Calculated properties

At the r²SCAN level, IrHf (Cmmm) shows a volume of 17.3 Å³/atom.